Formula & Space group & Method & ΔH$_{f}$ [eV per atom] \\
\hline
N5 Zr4 & I4/m, tetragonal & r2SCAN & -1.8 \\